Simulation summary

Within r²SCAN, W2RuNi in Pmm2 (-1% uniaxial strain along [001]) (remark: doubtful: the average over energy may be far from the value at the Fermi level itself, and can even change the other way) is found to have a density of electronic states g(E) within roughly 0.2 eV on either side of the Fermi level of 0.859 states/eV per atom.